Simulation summary

An O atom (bonded to 2 In, 1 Ga and 1 Zn; 2.51 Å from the defect) at interstitial H (charge +1; as a hydroxyl; nearest metals Zn at 2.3 Å, Zn at 2.4 Å, In at 2.6 Å, Zn at 2.7 Å and Ga at 2.9 Å) in low-density amorphous InGaZnO4 (4.75 g/cm³) was studied in r2SCAN (remark: not checked against measurements; a learned potential made the glass; without the cell's charged background, about 0.2 eV higher per unit of positive charge; with the core hole its sign may differ), where its initial-state ΔBE(O 1s) vs. the O mean in the defect-free film equals 0.34 eV and its change in the atom's initial-state O 1s binding energy on introducing the defect equals 0.24 eV.
An O atom (bonded to 2 Ga and 1 Zn; 3.34 Å from the defect) at an O vacancy holding one H (charge +1; as H on metal; the missing O was bonded to 1 In, 1 Ga and 2 Zn; nearest metals Zn at 1.9 Å, Zn at 1.9 Å, In at 2.3 Å, Ga at 2.9 Å and Ga at 3.6 Å) in In-Ga-Zn oxide (amorphous, 1:1:2 metal atomic ratio) was studied in r2SCAN (remark: not checked against measurements; a learned potential made the glass; without the cell's charged background, about 0.2 eV higher per unit of positive charge; with the core hole its sign may differ), where its initial-state ΔBE(O 1s) vs. the O mean in the defect-free film equals -0.59 eV and its change in the atom's initial-state O 1s binding energy on introducing the defect equals -0.10 eV.
Within r2SCAN, an O atom (neighbours Ga at 1.90 Å (which has 5 O), Zn at 1.91 Å (5 O), In at 2.08 Å (5 O); 2.57 Å from the defect) at an O vacancy (charge +2; the missing O was bonded to 3 In and 1 Zn; nearest metals In at 2.4 Å, In at 2.5 Å, In at 2.6 Å, Zn at 2.8 Å and In at 3.5 Å) in In-Ga-Zn oxide (amorphous, 3:1:2 metal atomic ratio) (remark: not checked against measurements; a learned potential made the glass; without the cell's charged background, about 0.2 eV higher per unit of positive charge; with the core hole its sign may differ) is found to have an initial-state ΔBE(O 1s) vs. the O mean in the defect-free film of 0.02 eV and a change in the atom's initial-state O 1s binding energy on introducing the defect of 0.42 eV.
Within r2SCAN, an O atom (bonded to 4 In; 3.55 Å from the defect) at interstitial H (charge +1; as a hydroxyl; nearest metals Zn at 2.3 Å, In at 2.6 Å, In at 2.7 Å, In at 2.8 Å and In at 2.9 Å) in amorphous In-Ga-Zn oxide (In:Ga:Zn = 5:1:3) (remark: not checked against measurements; a learned potential made the glass; without the cell's charged background, about 0.2 eV higher per unit of positive charge; with the core hole its sign may differ) is found to have an initial-state ΔBE(O 1s) vs. the O mean in the defect-free film of 0.31 eV and a change in the atom's initial-state O 1s binding energy on introducing the defect of 0.21 eV.
Within r2SCAN, an O atom (neighbours Ga at 1.85 Å (which has 4 O), Zn at 1.94 Å (4 O), Zn at 2.09 Å (4 O), Zn at 2.14 Å (2 O); 2.93 Å from the defect) at an O vacancy (charge 0; the missing O was bonded to 1 Ga and 2 Zn; nearest metals Zn at 1.3 Å, Ga at 1.8 Å, Zn at 2.8 Å, Ga at 3.0 Å and Zn at 3.1 Å) in amorphous ternary oxide containing gallium and zinc in a mole ratio of 2 to 1 (remark: not checked against measurements; a learned potential made the glass; includes a lasting rearrangement of the glass; with the core hole its sign may differ) is found to have an initial-state ΔBE(O 1s) vs. the O mean in the defect-free film of 0.36 eV and a change in the atom's initial-state O 1s binding energy on introducing the defect of 0.64 eV.
An O atom (bonded to 1 In and 2 Ga; 3.05 Å from the defect) at an O vacancy (charge +2; the missing O was bonded to 2 In and 1 Ga; nearest metals Ga at 2.1 Å, In at 2.4 Å, In at 2.7 Å, Ga at 3.0 Å and Ga at 3.4 Å) in amorphous ternary oxide containing indium and gallium in a mole ratio of 1 to 2 was studied in r2SCAN (remark: not checked against measurements; a learned potential made the glass; without the cell's charged background, about 0.2 eV higher per unit of positive charge; with the core hole its sign may differ), where its initial-state ΔBE(O 1s) vs. the O mean in the defect-free film equals 1.15 eV and its change in the atom's initial-state O 1s binding energy on introducing the defect equals 0.66 eV.
Within r2SCAN, an O atom (bonded to 3 Ga; 3.58 Å from the defect) at an O vacancy (charge +2; the missing O was bonded to 3 Ga; nearest metals Ga at 1.7 Å, Ga at 2.0 Å, Ga at 2.0 Å, Ga at 3.0 Å and Ga at 3.5 Å) in amorphous Ga2O3 (remark: not checked against measurements; a learned potential made the glass; includes a lasting rearrangement of the glass; without the cell's charged background, about 0.2 eV higher per unit of positive charge; with the core hole its sign may differ) is found to have an initial-state ΔBE(O 1s) vs. the O mean in the defect-free film of 0.67 eV and a change in the atom's initial-state O 1s binding energy on introducing the defect of 0.72 eV.
An O atom (bonded to 3 In; 2.63 Å from the defect) at interstitial H (charge -1; as H on metal; nearest metals In at 1.9 Å, In at 1.9 Å, In at 2.4 Å, Zn at 2.7 Å and In at 3.0 Å) in In-Ga-Zn oxide (amorphous, 10:1:1 metal atomic ratio) was studied in r2SCAN (remark: not checked against measurements; a learned potential made the glass; usually not the lowest form at this charge; without the cell's charged background, about 0.2 eV higher per unit of positive charge; with the core hole its sign may differ), where its initial-state ΔBE(O 1s) vs. the O mean in the defect-free film equals -0.07 eV and its change in the atom's initial-state O 1s binding energy on introducing the defect equals 0.25 eV.
Within r2SCAN, an O atom (bonded to 3 In; 2.93 Å from the defect) at an O vacancy holding one H (charge +1; as H on metal; the missing O was bonded to 1 In and 3 Zn; nearest metals Zn at 2.0 Å, Zn at 2.1 Å, Zn at 2.4 Å, In at 2.5 Å and In at 3.0 Å) in In-Ga-Zn oxide (amorphous, 3:1:1 metal atomic ratio) (remark: not checked against measurements; a learned potential made the glass; without the cell's charged background, about 0.2 eV higher per unit of positive charge; with the core hole its sign may differ) is found to have an initial-state ΔBE(O 1s) vs. the O mean in the defect-free film of -0.18 eV and a change in the atom's initial-state O 1s binding energy on introducing the defect of -0.06 eV.
Within r2SCAN, an O atom (bonded to 2 Ga and 1 Zn; 2.40 Å from the defect) at an O vacancy holding one H (charge -1; as H on metal; the missing O was bonded to 1 In and 2 Ga; nearest metals Ga at 2.0 Å, In at 2.1 Å, Ga at 2.2 Å, Ga at 2.6 Å and Ga at 3.4 Å) in In-Ga-Zn oxide (amorphous, 2:3:1 metal atomic ratio) (remark: not checked against measurements; a learned potential made the glass; it may ionize in a larger cell; metals trap two of the electrons, and in HSE06 such forms are almost never as stable as charge +1; without the cell's charged background, about 0.2 eV higher per unit of positive charge; with the core hole its sign may differ) is found to have an initial-state ΔBE(O 1s) vs. the O mean in the defect-free film of -0.48 eV and a change in the atom's initial-state O 1s binding energy on introducing the defect of 0.09 eV.
Within r2SCAN, an O atom (bonded to 2 Ga and 1 Zn; 3.43 Å from the defect) at an O vacancy holding one H (charge +1; as H on metal; the missing O was bonded to 1 Ga and 3 Zn; nearest metals Zn at 1.7 Å, Zn at 1.9 Å, Zn at 2.2 Å, Ga at 2.9 Å and Zn at 2.9 Å) in In-Ga-Zn oxide (amorphous, 1:3:6 metal atomic ratio) (remark: not checked against measurements; a learned potential made the glass; without the cell's charged background, about 0.2 eV higher per unit of positive charge; with the core hole its sign may differ) is found to have an initial-state ΔBE(O 1s) vs. the O mean in the defect-free film of -0.22 eV and a change in the atom's initial-state O 1s binding energy on introducing the defect of 0.13 eV.
Within r2SCAN, an O atom (bonded to 3 In and 1 Zn; 2.50 Å from the defect) at an O vacancy (charge +2; the missing O was bonded to 4 In; nearest metals In at 2.1 Å, In at 2.3 Å, In at 2.6 Å, In at 2.7 Å and Zn at 3.0 Å) in amorphous ternary oxide containing indium and zinc in a mole ratio of 1 to 1 (remark: not checked against measurements; a learned potential made the glass; includes a lasting rearrangement of the glass; without the cell's charged background, about 0.2 eV higher per unit of positive charge; with the core hole its sign may differ) is found to have an initial-state ΔBE(O 1s) vs. the O mean in the defect-free film of 0.25 eV and a change in the atom's initial-state O 1s binding energy on introducing the defect of 0.14 eV.
An O atom (bonded to 3 In and 1 Zn; 3.14 Å from the defect) at an O vacancy holding two H (charge +2; as one H on metal and a hydroxyl; the missing O was bonded to 2 In and 2 Zn; nearest metals Zn at 1.9 Å, In at 2.0 Å, In at 2.3 Å, Zn at 3.0 Å and Zn at 3.5 Å) in amorphous In-Zn oxide (In:Zn = 1:2) was studied in r2SCAN (remark: not checked against measurements; a learned potential made the glass; without the cell's charged background, about 0.2 eV higher per unit of positive charge; with the core hole its sign may differ), where its initial-state ΔBE(O 1s) vs. the O mean in the defect-free film equals 0.14 eV and its change in the atom's initial-state O 1s binding energy on introducing the defect equals 0.20 eV.
Within r2SCAN, an O atom (of a hydroxyl; neighbours Ga at 1.92 Å (which has 5 O), In at 2.21 Å (4 O), In at 2.65 Å (7 O); H at 1.013 Å; 1.01 Å from the defect) at interstitial H (charge -1; as a hydroxyl; nearest metals Ga at 2.3 Å, In at 2.5 Å, In at 2.7 Å, In at 2.7 Å and In at 2.9 Å) in amorphous ternary oxide containing indium and gallium in a mole ratio of 1 to 1 (remark: not checked against measurements; a learned potential made the glass; metals trap two of the electrons, and in HSE06 such forms are almost never as stable as charge +1; without the cell's charged background, about 0.2 eV higher per unit of positive charge; with the core hole its sign may differ) is found to have an initial-state ΔBE(O 1s) vs. the O mean in the defect-free film of 0.07 eV and a change in the atom's initial-state O 1s binding energy on introducing the defect of -0.15 eV.
Within r2SCAN, an O atom (bonded to 3 In and 1 Zn; 3.95 Å from the defect) at an O vacancy holding one H (charge +1; as H on metal; the missing O was bonded to 3 In and 1 Ga; nearest metals Ga at 2.1 Å, In at 2.2 Å, In at 2.3 Å, In at 2.6 Å and Zn at 3.6 Å) in In-Ga-Zn oxide (amorphous, 3:2:1 metal atomic ratio) (remark: not checked against measurements; a learned potential made the glass; without the cell's charged background, about 0.2 eV higher per unit of positive charge; with the core hole its sign may differ) is found to have an initial-state ΔBE(O 1s) vs. the O mean in the defect-free film of 0.53 eV and a change in the atom's initial-state O 1s binding energy on introducing the defect of 0.07 eV.
Within r2SCAN, an O atom (bonded to 3 In and 1 Ga; 3.92 Å from the defect) at an O vacancy (charge +2; the missing O was bonded to 3 In and 1 Ga; nearest metals In at 2.1 Å, Ga at 2.1 Å, In at 2.4 Å, In at 2.7 Å and Ga at 3.1 Å) in amorphous ternary oxide containing indium and gallium in a mole ratio of 2 to 1 (remark: not checked against measurements; a learned potential made the glass; without the cell's charged background, about 0.2 eV higher per unit of positive charge; with the core hole its sign may differ) is found to have an initial-state ΔBE(O 1s) vs. the O mean in the defect-free film of -0.05 eV and a change in the atom's initial-state O 1s binding energy on introducing the defect of 0.07 eV.
Within r2SCAN, an O atom (neighbours Ga at 1.89 Å (which has 4 O), Ga at 1.94 Å (4 O), Zn at 2.05 Å (5 O), Ga at 2.26 Å (5 O); 3.7 Å from the defect) at an O vacancy holding one H (charge +1; as H on metal; the missing O was bonded to 2 Ga and 2 Zn; nearest metals Zn at 1.6 Å, Zn at 1.9 Å, Ga at 3.1 Å, Zn at 3.1 Å and Ga at 3.2 Å) in amorphous ternary oxide containing gallium and zinc in a mole ratio of 1 to 1 (remark: not checked against measurements; a learned potential made the glass; includes a lasting rearrangement of the glass; without the cell's charged background, about 0.2 eV higher per unit of positive charge; with the core hole its sign may differ) is found to have an initial-state ΔBE(O 1s) vs. the O mean in the defect-free film of 0.47 eV and a change in the atom's initial-state O 1s binding energy on introducing the defect of 0.39 eV.
An O atom (bonded to 2 In, 1 Ga and 1 Zn; to 2 In and 1 Ga without the defect; 3.66 Å from the defect) at an O vacancy holding one H (charge -1; as H on metal; the missing O was bonded to 2 In and 2 Zn; nearest metals Zn at 1.9 Å, In at 1.9 Å, Zn at 2.3 Å, In at 2.6 Å and Zn at 3.7 Å) in In-Ga-Zn oxide (amorphous, 2:1:3 metal atomic ratio) was studied in r2SCAN (remark: not checked against measurements; a learned potential made the glass; it may ionize in a larger cell; metals trap two of the electrons, and in HSE06 such forms are almost never as stable as charge +1; without the cell's charged background, about 0.2 eV higher per unit of positive charge; with the core hole its sign may differ), where its initial-state ΔBE(O 1s) vs. the O mean in the defect-free film equals -0.73 eV and its change in the atom's initial-state O 1s binding energy on introducing the defect equals -0.45 eV.
Within r2SCAN, an O atom (bonded to 2 In and 2 Zn; 3.25 Å from the defect) at an O vacancy holding one H (charge +1; as H on metal; the missing O was bonded to 1 In and 3 Zn; nearest metals Zn at 1.9 Å, Zn at 2.0 Å, In at 2.3 Å, Zn at 2.4 Å and Zn at 3.1 Å) in amorphous ternary oxide containing indium and zinc in a mole ratio of 1 to 3 (remark: not checked against measurements; a learned potential made the glass; without the cell's charged background, about 0.2 eV higher per unit of positive charge; with the core hole its sign may differ) is found to have an initial-state ΔBE(O 1s) vs. the O mean in the defect-free film of 0.09 eV and a change in the atom's initial-state O 1s binding energy on introducing the defect of 0.16 eV.
An O atom (bonded to 2 In and 2 Ga; to 1 In and 2 Ga without the defect; 3.04 Å from the defect) at an O vacancy holding one H (charge +1; as H on metal; the missing O was bonded to 1 In, 1 Ga and 2 Zn; nearest metals In at 1.9 Å, Zn at 2.0 Å, Zn at 2.1 Å, Ga at 2.2 Å and Ga at 3.6 Å) in amorphous In-Ga-Zn oxide (In:Ga:Zn = 2:1:1) was studied in r2SCAN (remark: not checked against measurements; a learned potential made the glass; without the cell's charged background, about 0.2 eV higher per unit of positive charge; with the core hole its sign may differ), where its initial-state ΔBE(O 1s) vs. the O mean in the defect-free film equals 0.07 eV and its change in the atom's initial-state O 1s binding energy on introducing the defect equals 0.16 eV.
Within r2SCAN, an O atom (bonded to 4 In; 3.49 Å from the defect) at an O vacancy (charge 0; the missing O was bonded to 4 In; nearest metals In at 1.8 Å, In at 2.2 Å, In at 2.3 Å, In at 2.4 Å and Ga at 3.6 Å) in amorphous ternary oxide containing indium and gallium in a mole ratio of 3 to 1 (remark: not checked against measurements; a learned potential made the glass; with the core hole its sign may differ) is found to have an initial-state ΔBE(O 1s) vs. the O mean in the defect-free film of -0.17 eV and a change in the atom's initial-state O 1s binding energy on introducing the defect of -0.06 eV.
An O atom (bonded to 2 In and 2 Ga; 2.99 Å from the defect) at an O vacancy holding one H (charge -1; as H on metal; the missing O was bonded to 1 In and 3 Ga; nearest metals Ga at 1.5 Å, Ga at 2.1 Å, Ga at 2.1 Å, In at 2.3 Å and In at 3.5 Å) in amorphous In-Ga oxide (In:Ga = 1:5) was studied in r2SCAN (remark: not checked against measurements; a learned potential made the glass; metals trap two of the electrons, and in HSE06 such forms are almost never as stable as charge +1; without the cell's charged background, about 0.2 eV higher per unit of positive charge; with the core hole its sign may differ), where its initial-state ΔBE(O 1s) vs. the O mean in the defect-free film equals 0.30 eV and its change in the atom's initial-state O 1s binding energy on introducing the defect equals 0.12 eV.
An O atom (neighbours Ga at 1.85 Å (which has 4 O), Zn at 2.02 Å (4 O), Zn at 2.03 Å (4 O), Zn at 2.20 Å (4 O); 2.89 Å from the defect) at an O vacancy (charge 0; the missing O was bonded to 2 Ga and 1 Zn; nearest metals Ga at 1.5 Å, Ga at 1.6 Å, Zn at 2.0 Å, Zn at 2.7 Å and Zn at 3.6 Å) in amorphous ternary oxide containing gallium and zinc in a mole ratio of 1 to 2 was studied in r2SCAN (remark: not checked against measurements; a learned potential made the glass; with the core hole its sign may differ), where its initial-state ΔBE(O 1s) vs. the O mean in the defect-free film equals 0.19 eV and its change in the atom's initial-state O 1s binding energy on introducing the defect equals 0.28 eV.
Within r2SCAN, an O atom (bonded to 1 In, 1 Ga and 1 Zn; 3.20 Å from the defect) at interstitial H (charge -1; as a hydroxyl; nearest metals Ga at 2.4 Å, Ga at 2.5 Å, Zn at 2.6 Å, Zn at 2.7 Å and In at 2.8 Å) in In-Ga-Zn oxide (amorphous, 1:3:2 metal atomic ratio) (remark: not checked against measurements; a learned potential made the glass; metals trap two of the electrons, and in HSE06 such forms are almost never as stable as charge +1; without the cell's charged background, about 0.2 eV higher per unit of positive charge; with the core hole its sign may differ) is found to have an initial-state ΔBE(O 1s) vs. the O mean in the defect-free film of -0.47 eV and a change in the atom's initial-state O 1s binding energy on introducing the defect of 0.14 eV.
An O atom (bonded to 2 In and 1 Zn; 3.88 Å from the defect) at interstitial H (charge -1; as a hydroxyl; nearest metals Zn at 2.3 Å, Zn at 2.3 Å, Zn at 2.5 Å, In at 2.6 Å and Ga at 2.7 Å) in In-Ga-Zn oxide (amorphous, 5:1:6 metal atomic ratio) was studied in r2SCAN (remark: not checked against measurements; a learned potential made the glass; it may ionize in a larger cell; metals trap two of the electrons, and in HSE06 such forms are almost never as stable as charge +1; includes a lasting rearrangement of the glass; without the cell's charged background, about 0.2 eV higher per unit of positive charge; with the core hole its sign may differ), where its initial-state ΔBE(O 1s) vs. the O mean in the defect-free film equals -0.48 eV and its change in the atom's initial-state O 1s binding energy on introducing the defect equals -0.35 eV.
An O atom (bonded to 2 Ga and 1 Zn; 3.09 Å from the defect) at interstitial H (charge -1; as a hydroxyl; nearest metals Ga at 2.3 Å, Ga at 2.8 Å, In at 2.9 Å, Zn at 2.9 Å and In at 3.3 Å) in In-Ga-Zn oxide (amorphous, 2:2:1 metal atomic ratio) was studied in r2SCAN (remark: not checked against measurements; a learned potential made the glass; metals trap two of the electrons, and in HSE06 such forms are almost never as stable as charge +1; includes a lasting rearrangement of the glass; without the cell's charged background, about 0.2 eV higher per unit of positive charge; with the core hole its sign may differ), where its initial-state ΔBE(O 1s) vs. the O mean in the defect-free film equals 0.04 eV and its change in the atom's initial-state O 1s binding energy on introducing the defect equals 0.14 eV.
Within r2SCAN, an O atom (bonded to 1 In and 3 Zn; 3.64 Å from the defect) at an O vacancy holding one H (charge +1; as H on metal; the missing O was bonded to 3 In; nearest metals In at 2.1 Å, In at 2.2 Å, In at 2.9 Å, In at 3.5 Å and Zn at 3.6 Å) in amorphous ternary oxide containing indium and zinc in a mole ratio of 1 to 5 (remark: not checked against measurements; a learned potential made the glass; without the cell's charged background, about 0.2 eV higher per unit of positive charge; with the core hole its sign may differ) is found to have an initial-state ΔBE(O 1s) vs. the O mean in the defect-free film of 0.24 eV and a change in the atom's initial-state O 1s binding energy on introducing the defect of -0.07 eV.